* ordered AlSBr0.25Cl0.25I0.5 [P1]: vdW-DF2 (remark: doubtful) direction-averaged hole mass mh (harmonic mean) 0.813 m_e
* CZr3 [P6_322]: PBEsol calculated band-gap energy 0.0 eV